Simulation summary

PBEsol on HSE06 geometries run on wurtzite ZnO in P63mc, Cu on Zn's site next to Li on Zn's site, charge 0, spin 1, about Cs symmetry, nucleus: Zn with 4 O at 1.95 to 2.04 Å, 3.23 Å from the atom with the most spin, mean of 2 alike finished: quadrupole coupling constant of ⁶⁷Zn = 10.4 MHz, Voronoi spin population of the atom = 0.010 electrons
DFT-HSE06 run on α-aluminum(III) oxide in R-3c, no. 167, Zn dopant on an Al site adjacent to a N dopant on an O site (Zn_Al–N_O), charge 0, spin 1, about C1 symmetry, nucleus: Zn with 5 O at 1.91 to 2.22 Å and 1 N at 2.28 Å, part of the defect, 2.28 Å from the atom with the most spin finished: quadrupole coupling constant of ⁶⁷Zn = 22.8 MHz, η_Q = 0.05, Voronoi spin population of the atom = 0.038 electrons, spin-up minus spin-down s occupation in the atom's PAW sphere = -0.005 electrons, p-orbital spin population in the atom's PAW sphere = -0.003 electrons, d contribution to the site's PAW-sphere spin magnetisation = 0.042 electrons
DFT-HSE06 run on aluminium nitride (AlN), Zn dopant on an Al site adjacent to a S dopant on a N site (Zn_Al–S_N), charge +1, spin 1/2, about Cs symmetry, nucleus: Zn with 3 N at 1.91 to 2.14 Å and 1 S at 2.23 Å, part of the defect, 2.14 Å from the atom with the most spin (remark: the sign means little, as η is near 1) finished: quadrupole coupling constant of ⁶⁷Zn = -45.0 MHz, η_Q = 0.95
r2SCAN on HSE06 geometries run on tetragonal rutile tin(IV) oxide, Zn dopant on a Sn site adjacent to a Nb dopant on a Sn site (Zn_Sn–Nb_Sn), charge 0, spin 1/2, about Cs symmetry, nucleus: Zn with 5 O at 2.00 to 2.27 Å, part of the defect, 2.27 Å from the atom with the most spin finished: quadrupole coupling constant of ⁶⁷Zn = 18.6 MHz, Voronoi spin population of the atom = -0.005 electrons